Simulation summary

formula & space group & theory & remark & formation energy [eV/atom] \\
\hline
Cs4Pb2Cl4I3Br & Amm2, No. 38 & PET-MAD-S 1.6 (machine-learned potential) & - & -1.77 \\
Ge4Se3Te & P2_1/m, No. 11 & r2SCAN+rVV10 & - & -0.15 \\
Sc5Co & C2/m, No. 12 & r2SCAN+rVV10 & - & -0.06 \\
Cu2Al2SeTe3 & C2, No. 5 & PBEsol+D3(BJ) & doubtful: it includes the strain energy of another functional's geometry & -0.24 \\
Hg3Zn3Se2S2Te2 & Cm, No. 8 & DFT (PBEsol) & - & -0.35 \\
Sr8Te5Se & C2/m, No. 12 & PET-OMAD-S (machine-learned potential) & - & -1.49 \\
CdZn2O3 & Cc, No. 9 & SevenNet-0 (machine-learned potential) & - & -1.31 \\
Zr3Ti3N & P1 & r2SCAN meta-GGA & - & -0.57 \\
Al5InGa2Te2Se6 & Pm, No. 6 & SCAN+rVV10 & doubtful: it includes the strain energy of another functional's geometry & -0.61 \\
TiCoSn & Pnma, No. 62 & r2SCAN+rVV10 & - & -0.31 \\
BaSr2Al2SnO9 & P-3m1, No. 164 & MS-B86bl & - & -2.33 \\
InTeS & P2_1/c, No. 14 & PBEsol+D3(BJ) & doubtful: it includes the strain energy of another functional's geometry & -0.38 \\
BaN3Br & P2_1/m, No. 11 & r2SCAN meta-GGA & - & -1.02 \\
Cu3NiAl4 & P4/mmm, No. 123 & HSE06 hybrid DFT & - & -0.34 \\
Pb4CdS3Se2 & I4mm, No. 107 & TPSS & doubtful: it includes the strain energy of another functional's geometry & -0.56 \\
GaBAs2 & P3m1 & DFT (PBEsol) & - & 0.05 \\
CsCd2BO3Cl2 & R32 & PBEsol+D3 & - & -1.78 \\
Pt3RhNi2Al6 & I4mm, No. 107 & r2SCAN+rVV10 & - & -0.90 \\
CaSc2Pd2 & P4/mbm, No. 127 & r2SCAN meta-GGA & - & -0.65 \\
Tl2MnSnCl6 & R-3 & HSE06 hybrid DFT & not the ground state; doubtful: it includes the strain energy of another functional's geometry & -1.21 \\
CdHgZnS3 & C2, No. 5 & DFT (PBEsol) & - & -0.43 \\
U4N4I3Cl & I4mm, No. 107 & DFT (PBEsol) & - & -1.47 \\
NaLiPb2S3 & Cm & DFT-LDA & - & -0.91 \\
Cd4Zn4S3Se5 & P3m1 & r2SCAN meta-GGA & - & -0.81 \\
CaLa2Ni2 & Cmmm, No. 65 & r2SCAN meta-GGA & - & -0.21 \\
Cu2AgTaSSe3 & Cm, No. 8 & HSE06 hybrid DFT & doubtful: it includes the strain energy of another functional's geometry & -0.65 \\
GaAlSb2 & I-42d, No. 122 & r2SCAN+D4 & doubtful: it includes the strain energy of another functional's geometry & -0.22 \\
RbIrTe2 & R-3m, No. 166 & PET-OMAD-S (machine-learned potential) & - & -0.46 \\
Cs4Cu3NiAs4 & P1, No. 1 & HSE06 hybrid DFT & doubtful: it includes the strain energy of another functional's geometry & -0.34 \\
Ag2TeI4 & I4/m, No. 87 & DFT (PBEsol) & - & -0.31 \\
Ga6PSb3As2 & C2, No. 5 & DFT-LDA & doubtful: it includes the strain energy of another functional's geometry & -0.19 \\
gamma-ZrH & P4_2/mmc, No. 131 & DFT-LDA & - & -0.60 \\